Calculated properties

bare, unpassivated (100) TiN, surface Ti atom (bonded to 5 N, and to C of the adsorbate; 0.1 Å below the adsorbate-free surface's top heavy atom; one of 2 alike) beside the adsorbed product of the step RuCp2 → Ru(C5H5)* + C5H5*, coverage 0.86 × 10¹⁴ cm⁻² / r²SCAN ΔSCF on r²SCAN+rVV10 geometries (remark: its lab check passed, but had no case like this; the product may have lower forms) / XPS chemical shift of Ti 2p3/2 from the substrate component: 0.20 eV / Ti 2p3/2 XPS shift due to initial-state effects, measured from the substrate's own peak: 0.27 eV / relaxation contribution to the Ti 2p3/2 chemical shift with respect to the substrate peak: -0.07 eV
hydroxylated anatase TiO2(001) surface (4.7 terminal OH/nm²), Ti atom (in Cl2Ti; bonded to 2 Cl, and to 2 O of the surface) of the adsorbed product of the step O-H* + O-TiCl3* → (O)2TiCl2* + HCl (earlier: TiCl4 binds at O-H and loses Cl as HCl), coverage 0.78 × 10¹⁴ cm⁻² / HSE06 ΔSCF on r²SCAN+rVV10 geometries (remark: its lab check passed, but had no case like this; the real surface's full reconstruction is left out; the product may have lower forms; less sure for a transition metal in a compound) / XPS chemical shift of Ti 2p3/2 from the substrate component: -0.57 eV
bare C54-phase TiSi2(001), surface Ti atom (bonded to 8 Si, and to 2 C of the adsorbate; level with the adsorbate-free surface's top heavy atom) beside intact adsorbed thiophene, coverage 0.64 × 10¹⁴ cm⁻² / RPBE ΔSCF on r²SCAN+rVV10 geometries (remark: its lab check passed, but had no case like this; the thin slab distorts; the surface is metastable, as it has a lower form) / XPS chemical shift of Ti 2p3/2 from the substrate component: 0.41 eV
pristine rhodium (111) substrate, Ti atom (in Cl3Ti; bonded to 3 Cl, and to 3 Rh of the surface) of the adsorbed product of the step TiCl4 → TiCl3* + Cl*, coverage 1.01 × 10¹⁴ cm⁻² / RPBE ΔSCF on r²SCAN+rVV10 geometries (remark: not checked against measurements; the product may have lower forms; less sure for a transition metal in a compound) / EB(Ti 2p3/2) + Φ(adsorbate-free surface) − EB(Ti 2p3/2 of Ti bonded to 4 Cl in gas-phase TiCl4): -4.64 eV
α-cristobalite SiO2 (101) with silanol number αOH = 4.9 nm⁻² (single silanols), Ti atom (in Cl3H2HfO3Ti; bonded to 2 O and 3 Cl) of the adsorbed product of the step Hf-O-H* + TiCl4 → Hf-O-TiCl3* + HCl (earlier: HfCl4 binds at O-H and loses Cl as HCl, then H2O replaces the grafted group's Cl with OH, releasing HCl (three times)), coverage 0.61 × 10¹⁴ cm⁻² / r²SCAN ΔSCF on r²SCAN+rVV10 geometries (remark: not checked against measurements; the product may have lower forms; less sure for a transition metal in a compound) / shift in Ti 2p3/2 core ionisation energy relative to titanium attached to 4 Cl in TiCl4 gas: -1.03 eV / initial-state Ti 2p3/2 chemical shift referenced to Ti bonded to 4 Cl atoms in the free TiCl4 molecule: -0.37 eV / core-hole screening part of the Ti 2p3/2 CLS relative to Ti coordinated to 4 Cl in an isolated TiCl4 molecule: -0.66 eV
clean (010)-oriented NiSi surface (Pnma convention, b shorter than a and c), Ti atom (bonded to 4 Cl, and to Si of the surface) of intact adsorbed TiCl4, coverage 0.89 × 10¹⁴ cm⁻² / PBEsol ΔSCF on r²SCAN+rVV10 geometries (remark: not checked against measurements; the thin slab distorts; the surface is metastable, as it has a lower form; may be in another magnetic state; at best metastable, as a reacted form is lower; less sure for a transition metal in a compound) / EB(Ti 2p3/2) + Φ(adsorbate-free surface) − EB(Ti 2p3/2 of Ti bonded to 4 Cl in gas-phase TiCl4): -5.55 eV
gaseous tetraethoxotitanium (Ti(OEt)4), Ti atom (bonded to 4 O), isolated gas-phase molecule / RPBE ΔSCF on r²SCAN+rVV10 geometries (remark: less sure for a transition metal in a compound) / shift in Ti 2p3/2 core ionisation energy relative to titanium attached to 4 Cl in TiCl4 gas: -2.43 eV
clean amorphous Al2O3 surface, Ti atom (in Cl3Ti; bonded to 3 Cl, and to 2 O of the surface) of reacted TiCl4 (split into Cl3Ti (on Al and O) and Cl (on Al)), coverage 0.90 × 10¹⁴ cm⁻² / HSE06 ΔSCF on r²SCAN+rVV10 geometries (remark: not checked against measurements; one small patch, and a learned potential made the glass; other products may be lower; less sure, as electrons probably drifted into a level that the hole pulls down; less sure for a transition metal in a compound) / shift in Ti 2p3/2 core ionisation energy relative to titanium attached to 4 Cl in TiCl4 gas: -0.63 eV